{"compound": "antipolar orthorhombic Pbca Hf0.5Zr0.5O2 with cation fractions of 6.25% germanium and 6.25% cerium", "system": "fully relaxed, single Hf14Zr14Ge2Ce2O64 SQS", "method": "HSE06 on r²SCAN+rVV10 geometries", "remark": "not checked against measurements", "highest filled level relative to the polar Pca21 phase's (aligned at the anions) [eV]": 0.15, "lowest empty level relative to the polar Pca21 phase's (aligned at the anions) [eV]": -0.01}
{"compound": "Sr/Nb co-doped orthorhombic Pbcn Hf0.5Zr0.5O2 with 6.25% Sr and 12.5% Nb on the cation sites", "system": "fully relaxed, single Hf13Zr13Nb4Sr2O64 SQS", "method": "HSE06 on r²SCAN+rVV10 geometries", "remark": "not checked against measurements", "highest filled level relative to the polar Pca21 phase's (aligned at the anions) [eV]": -0.18, "lowest empty level relative to the polar Pca21 phase's (aligned at the anions) [eV]": -0.02}